Computed values

PET-OMat-S (machine-learned potential) run on Sc₅P₄Se (space group I4/m, tetragonal) finished: volume = 19.1 Å³/atom
r²SCAN run on Sr₂Rh₃PtGa₄ (space group P-4m2, tetragonal) finished: lattice constant a = 4.317 Å, lattice constant c = 10.23 Å
OFR2 run on MgZrO₃ (space group R-3, rhombohedral), (11-20) slab, 8.0 Å film (remark: doubtful: it includes the strain energy of another functional's geometry) finished: surface energy = 1.65 J/m2
r²SCAN+SOC run on PtAuAgZn (space group P4mm, tetragonal), (110) slab, 6.1 Å film finished: work function = 4.82 eV
HSE06 run on vacancy-ordered double perovskite Rb₂HfCl₆ (space group Fm-3m, cubic), (111) slab, 17.5 Å film finished: calculated smallest direct gap = 5.614 eV
MACE-MPA-0 (machine-learned potential) run on In₂Ga₄As₃Sb₃ (space group P31m, trigonal), Al_In defect, 1 in 6 finished: substitution energy = -0.18 eV
LDA run on CuZn₂AlTe₄ (space group I-42m, tetragonal), Pb_Al defect, 1 in 5 (remark: doubtful: it includes the strain energy of another functional's geometry) finished: substitution energy = 1.60 eV
PBEsol run on EuRh₂Ge₂ (space group I4/mmm, tetragonal), (100) slab, 6.2 Å film finished: density of states within about 0.2 eV of the Fermi level = 1.298 states/eV per atom, spin polarisation near the Fermi level = 61.34 %, largest spin moment on one atom = 6.836 μB